According to LDA, β-Si3N4 [P63/m] (remark: doubtful: it includes the strain energy of another functional's geometry) has an energy relative to the I-43d structure of -79.24 meV/atom.